Calculated properties

harmonic transition-state theory on rev-vdW-DF2 run on H atom transfer from adsorbed Ti(CH3)Cl3 to the Si-terminated C54-TiSi2(111) surface, leaving Ti(CH2)Cl3* (remark: this method missed its lab check on barriers) finished: log10 of the forward rate coefficient in s⁻¹ at 200 °C = 3.8, log10 of the forward rate coefficient in s⁻¹ at 300 °C = 5.4, log10 of the forward rate coefficient in s⁻¹ at 400 °C = 6.5, log10 of the reverse rate constant in s⁻¹ at 300 °C, per site at unit coverages = 5.6, log10 of the reaction probability per gas-surface collision at 300 °C = -3.5
harmonic transition-state theory on RPBE//rev-vdW-DF2 run on surface step N(CH3)2* + NH3* → HN(CH3)2* + NH2* on the N/Ti-terminated (100) face of TiN (remark: a lower minimum lies just before the saddle) finished: 200 °C forward rate constant per site at unit coverages, log10(k/s⁻¹) = 10.9, 300 °C forward rate constant per site at unit coverages, log10(k/s⁻¹) = 11.2, 400 °C forward rate constant per site at unit coverages, log10(k/s⁻¹) = 11.5
harmonic transition-state theory on RPBE//rev-vdW-DF2 run on Al(C2H5)3(ads) + TiCl4(ads) → Al(C2H5)3Cl(ads) + TiCl3(ads) on Al-terminated γ-TiAl(110) finished: 200 °C forward rate constant per site at unit coverages, log10(k/s⁻¹) = 3.5, 300 °C forward rate constant per site at unit coverages, log10(k/s⁻¹) = 5.3, 400 °C forward rate constant per site at unit coverages, log10(k/s⁻¹) = 6.6
harmonic transition-state theory on rev-vdW-DF2 run on the reaction SiICH2CHCH2* → SiCH2CHCH2* + I* on Si-terminated CoSi2(111) (remark: this method missed its lab check on barriers) finished: log10 of the forward rate coefficient in s⁻¹ at 200 °C = 8.8, log10 of the forward rate coefficient in s⁻¹ at 300 °C = 9.6, log10 of the forward rate coefficient in s⁻¹ at 400 °C = 10.2, log10 of the reverse rate constant in s⁻¹ at 300 °C, per site at unit coverages = 6.3
harmonic transition-state theory on RPBE//rev-vdW-DF2 run on boron-assisted abstraction MoF5* + B* → MoF4* + BF* on Mo(110) precovered with 23.2 B per nm², supercell area of 1.12 nm² (remark: a ligand has nearly left the adsorbed molecule; the barrier may be too high, as the path starts above the reactants' lowest state; only an estimate, as no saddle converged) finished: 200 °C forward rate constant per site at unit coverages, log10(k/s⁻¹) = -1.8, 300 °C forward rate constant per site at unit coverages, log10(k/s⁻¹) = 0.8, 400 °C forward rate constant per site at unit coverages, log10(k/s⁻¹) = 2.7
harmonic transition-state theory on rev-vdW-DF2 run on the reaction CH3NCH2* → CH2NCH2* + H* on Si-terminated tetragonal WSi2(112) (remark: this method missed its lab check on barriers; the surface itself rearranges) finished: log10 of the forward rate coefficient in s⁻¹ at 200 °C = 6.8, log10 of the forward rate coefficient in s⁻¹ at 300 °C = 7.8, log10 of the forward rate coefficient in s⁻¹ at 400 °C = 8.5
harmonic transition-state theory on r²SCAN+rVV10//rev-vdW-DF2 run on reaction Cu(dmap)* + H* → Cu* + Hdmap* on Cu(111), Hdmap: 1-dimethylamino-2-propanol, dmap: 1-dimethylamino-2-propoxide (remark: the same calculation in rev-vdW-DF2 missed its lab check on barriers; the saddle is only one stage's, and another may be higher; DFT didn't follow the whole path) finished: 200 °C forward rate constant per site at unit coverages, log10(k/s⁻¹) = 2.3, 300 °C forward rate constant per site at unit coverages, log10(k/s⁻¹) = 4.3, 400 °C forward rate constant per site at unit coverages, log10(k/s⁻¹) = 5.7, log10 of the reverse rate constant in s⁻¹ at 300 °C, per site at unit coverages = 12.1
harmonic transition-state theory on r²SCAN+rVV10//rev-vdW-DF2 run on reaction RuCp(CO)2* → RuCp(CO)* + CO* on Ru(0001) (remark: the same calculation in rev-vdW-DF2 missed its lab check on barriers) finished: log10 of the forward rate coefficient in s⁻¹ at 200 °C = 9.5, log10 of the forward rate coefficient in s⁻¹ at 300 °C = 10.1, log10 of the forward rate coefficient in s⁻¹ at 400 °C = 10.6, log10 of the reverse rate constant in s⁻¹ at 300 °C, per site at unit coverages = 8.6
harmonic transition-state theory on r²SCAN+rVV10//rev-vdW-DF2 run on CH2C* → CHC* + H* on the Al-terminated Al3Ti(110) surface (remark: the same calculation in rev-vdW-DF2 missed its lab check on barriers) finished: log10 of the forward rate coefficient in s⁻¹ at 200 °C = 1.2, log10 of the forward rate coefficient in s⁻¹ at 300 °C = 3.3, log10 of the forward rate coefficient in s⁻¹ at 400 °C = 4.8, log10 of the reverse rate constant in s⁻¹ at 300 °C, per site at unit coverages = 6.8
harmonic transition-state theory on rev-vdW-DF2 run on C–H bond cleavage in EtCpH* to give (EtCp)* and H* over Ir(211), EtCpH: 1-ethylcyclopentadiene (remark: this method missed its lab check on barriers) finished: log10 of the forward rate coefficient in s⁻¹ at 200 °C = 6.9, log10 of the forward rate coefficient in s⁻¹ at 300 °C = 8.0, log10 of the forward rate coefficient in s⁻¹ at 400 °C = 8.7, log10 of the reverse rate constant in s⁻¹ at 300 °C, per site at unit coverages = 4.0, log10 of the reaction probability per gas-surface collision at 300 °C = 0.0
harmonic transition-state theory on r²SCAN+rVV10//rev-vdW-DF2 run on Al(CH3)2Cl2(a) → Al(CH3)2Cl(a) + Cl(a) on CoAl(110)-Al/Co (remark: the same calculation in rev-vdW-DF2 missed its lab check on barriers; a bond is so stretched that an adsorbate may be little more than its pieces; a pose with a barely broken bond is lower; the slab's lower magnetic state isn't used) finished: log10 of the forward rate coefficient in s⁻¹ at 200 °C = 9.3, log10 of the forward rate coefficient in s⁻¹ at 300 °C = 9.9, log10 of the forward rate coefficient in s⁻¹ at 400 °C = 10.4
harmonic transition-state theory on r²SCAN+rVV10//rev-vdW-DF2 run on reaction TiI4* + SiI3* → TiI3* + SiI4* on Si-terminated TiSi(210) (axes b < c < a) (remark: the same calculation in rev-vdW-DF2 missed its lab check on barriers; an adsorbate has partly split; close to its periodic image, so may depend on the cell's size; a lower path, on which other bonds change too, may exist; a much lower path may exist) finished: 200 °C forward rate constant per site at unit coverages, log10(k/s⁻¹) = -13.0, 300 °C forward rate constant per site at unit coverages, log10(k/s⁻¹) = -8.6, 400 °C forward rate constant per site at unit coverages, log10(k/s⁻¹) = -5.5, log10 of the reverse rate constant in s⁻¹ at 300 °C, per site at unit coverages = -8.5
harmonic transition-state theory on rev-vdW-DF2 run on the reaction MoO2I* → MoO2* + I* on Si-terminated hexagonal MoSi2(10-11) (remark: this method missed its lab check on barriers; the barrier may be too low, as DFT didn't follow the whole path) finished: log10 of the forward rate coefficient in s⁻¹ at 200 °C = 4.3, log10 of the forward rate coefficient in s⁻¹ at 300 °C = 5.7, log10 of the forward rate coefficient in s⁻¹ at 400 °C = 6.7
harmonic transition-state theory on RPBE//rev-vdW-DF2 run on surface reaction Co(CH3C(O)CHC(CH2)O)_ads → Co_ads + CH3C(O)CHC(CH2)O_ads on Co(0001) finished: log10 of the forward rate coefficient in s⁻¹ at 200 °C = 4.8, log10 of the forward rate coefficient in s⁻¹ at 300 °C = 6.1, log10 of the forward rate coefficient in s⁻¹ at 400 °C = 7.0, log10 of the reverse rate constant in s⁻¹ at 300 °C, per site at unit coverages = 9.4
harmonic transition-state theory on optB88-vdW//rev-vdW-DF2 run on the reaction AlCl3* → AlCl2* + Cl* on Al/Ni-terminated NiAl(110) precovered with 12.8 Al per nm², 0.94 nm² cell (remark: the same calculation in rev-vdW-DF2 missed its lab check on clean surfaces' barriers; the barrier may be too high, as the path starts above the reactants' lowest state; the surface itself rearranges; may be too fast, as any rise to the separated fragments isn't counted) finished: log10 of the forward rate coefficient in s⁻¹ at 200 °C = 7.1, log10 of the forward rate coefficient in s⁻¹ at 300 °C = 8.1, log10 of the forward rate coefficient in s⁻¹ at 400 °C = 8.8, log10 of the reaction probability per gas-surface collision at 300 °C = 0.0
harmonic transition-state theory on optB88-vdW//rev-vdW-DF2 run on *BHF → *BF + *H over Rh(211) (remark: the same calculation in rev-vdW-DF2 missed its lab check on barriers; the saddle is mainly another motion than the bond's breaking) finished: log10 of the forward rate coefficient in s⁻¹ at 200 °C = 12.5, log10 of the forward rate coefficient in s⁻¹ at 300 °C = 12.5, log10 of the forward rate coefficient in s⁻¹ at 400 °C = 12.6, log10 of the reverse rate constant in s⁻¹ at 300 °C, per site at unit coverages = 1.1
harmonic transition-state theory on optB88-vdW//rev-vdW-DF2 run on breakdown of surface-bound Al(CH3)3 to adsorbed Al(CH3)2 and CH3 fragments on Al-terminated θ-CuAl2(001) precovered with 8.2 × 10¹⁴ Cl atoms/cm², supercell area of 1.46 nm² (remark: the same calculation in rev-vdW-DF2 missed its lab check on clean surfaces' barriers; the surface itself rearranges; the layer rearranges into a higher form than its reference, and a lower one may exist; may be too fast, as any rise to the separated fragments isn't counted) finished: log10 of the forward rate coefficient in s⁻¹ at 200 °C = 6.3, log10 of the forward rate coefficient in s⁻¹ at 300 °C = 7.6, log10 of the forward rate coefficient in s⁻¹ at 400 °C = 8.5
harmonic transition-state theory on RPBE//rev-vdW-DF2 run on reaction of adsorbed Ta(NH2)Br with adsorbed H to form adsorbed Ta(NH2) and HBr on the N-terminated (10-11) surface of ε-TaN (remark: probably too high; no saddle, and the path may rise further) finished: 200 °C forward rate constant per site at unit coverages, log10(k/s⁻¹) = -20.3, 300 °C forward rate constant per site at unit coverages, log10(k/s⁻¹) = -14.1, 400 °C forward rate constant per site at unit coverages, log10(k/s⁻¹) = -9.8, log10 of the reverse rate constant in s⁻¹ at 300 °C, per site at unit coverages = 11.7
harmonic transition-state theory on RPBE//rev-vdW-DF2 run on surface step RuCl2(CO)3(ads) → RuCl2(CO)2(ads) + CO(ads) on CsCl-structured RuSi(110) with mixed Ru/Si termination finished: log10 of the forward rate coefficient in s⁻¹ at 200 °C = 8.8, log10 of the forward rate coefficient in s⁻¹ at 300 °C = 9.5, log10 of the forward rate coefficient in s⁻¹ at 400 °C = 9.9, log10 of the reverse rate constant in s⁻¹ at 300 °C, per site at unit coverages = 2.7, log10 of the reaction probability per gas-surface collision at 300 °C = 0.0
harmonic transition-state theory on optB88-vdW//rev-vdW-DF2 run on reaction cyclo[C(CH2CH3)(Si)CHCHCHCH]* → (EtCp)* + Si* on Ni/Si-terminated NiSi(111) (remark: the same calculation in rev-vdW-DF2 missed its lab check on barriers) finished: log10 of the forward rate coefficient in s⁻¹ at 200 °C = 10.2, log10 of the forward rate coefficient in s⁻¹ at 300 °C = 10.8, log10 of the forward rate coefficient in s⁻¹ at 400 °C = 11.3, log10 of the reverse rate constant in s⁻¹ at 300 °C, per site at unit coverages = 4.3
harmonic transition-state theory on RPBE//rev-vdW-DF2 run on reaction OH* → H* + O* on Al-terminated RuAl(100) precovered with 20.5 O per nm², supercell area of 1.07 nm² (remark: the surface itself rearranges; the layer rearranges into a higher form than its reference, and a lower one may exist; an adsorbed state may be short-lived; the layer has a lower arrangement that the search missed; the barrier may be too high, as the path starts above the reactants' lowest state; the saddle has no imaginary mode on a rigid slab; may include a further rebuilding of the surface) finished: log10 of the forward rate coefficient in s⁻¹ at 200 °C = -15.2, log10 of the forward rate coefficient in s⁻¹ at 300 °C = -10.2, log10 of the forward rate coefficient in s⁻¹ at 400 °C = -6.7
harmonic transition-state theory on optB88-vdW//rev-vdW-DF2 run on CH3NHC* -> CH3NC* + H* on δ-Ni2Si(100) with Ni termination, in the b < a < c setting (remark: the same calculation in rev-vdW-DF2 missed its lab check on barriers) finished: log10 of the forward rate coefficient in s⁻¹ at 200 °C = 4.6, log10 of the forward rate coefficient in s⁻¹ at 300 °C = 6.3, log10 of the forward rate coefficient in s⁻¹ at 400 °C = 7.5, log10 of the reverse rate constant in s⁻¹ at 300 °C, per site at unit coverages = 1.4
harmonic transition-state theory on rev-vdW-DF2 run on SiCl3* → SiCl2* + Cl* on the Si-terminated NiSi2(111) surface (remark: this method missed its lab check on barriers) finished: log10 of the forward rate coefficient in s⁻¹ at 200 °C = 3.6, log10 of the forward rate coefficient in s⁻¹ at 300 °C = 5.1, log10 of the forward rate coefficient in s⁻¹ at 400 °C = 6.2, log10 of the reverse rate constant in s⁻¹ at 300 °C, per site at unit coverages = 5.3
harmonic transition-state theory on r²SCAN+rVV10//rev-vdW-DF2 run on cleavage of CH3NH* into CH3* and NH* on MnP-type RhSi(011) terminated by Si (axis convention b < a < c) (remark: the same calculation in rev-vdW-DF2 missed its lab check on barriers) finished: log10 of the forward rate coefficient in s⁻¹ at 200 °C = -18.0, log10 of the forward rate coefficient in s⁻¹ at 300 °C = -12.7, log10 of the forward rate coefficient in s⁻¹ at 400 °C = -9.0, log10 of the reverse rate constant in s⁻¹ at 300 °C, per site at unit coverages = -9.1
harmonic transition-state theory on RPBE//rev-vdW-DF2 run on surface reaction HI* + F* → HF* + I* on the W(110) surface finished: 200 °C forward rate constant per site at unit coverages, log10(k/s⁻¹) = 11.2, 300 °C forward rate constant per site at unit coverages, log10(k/s⁻¹) = 11.5, 400 °C forward rate constant per site at unit coverages, log10(k/s⁻¹) = 11.7, log10 of the reverse rate constant in s⁻¹ at 300 °C, per site at unit coverages = 3.5